Calculated properties

the study of adsorption in BEEF-vdW (on RPBE's structures) predicts that a hexagonal DyMgPd(112̄0) slab (#189) (slab: large) has a BEEF-vdW ensemble uncertainty in the C adsorption energy of 0.24 eV, a BEEF-vdW ensemble uncertainty in the O adsorption energy of 0.40 eV and a BEEF-vdW ensemble uncertainty in the adsorption energy difference between C and O of 0.42 eV.